DFT results

[r2SCAN ΔSCF on r2SCAN+rVV10 geometries] silanol-terminated SiO2 (α-cristobalite, (101) face) with 4.9 single ≡Si–OH sites per nm², surface O atom (bonded to Si, and to Hf of the adsorbate; level with the adsorbate-free surface's top heavy atom) beside the adsorbed product of the step O-Hf(MeCp)2(OMe)* + O3 → O-Hf(MeCp)(OMe)(MeCpO3)* (earlier: Hf(MeCp)2Me(OMe) binds at O-H and loses Me as CH4), areal coverage of 0.61 per square nanometer (remark: its lab check passed, but had no case like this; the product may have lower forms): BE(O 1s) relative to E_vac of the surface prior to adsorption (single-line experimental calibration) = 536.66 eV, O 1s chemical shift referenced to the substrate's own O 1s line = -1.31 eV, O 1s CLS in the initial-state approximation, relative to the substrate peak = -0.59 eV, core-hole screening contribution to the O 1s BE shift relative to the substrate signal = -0.72 eV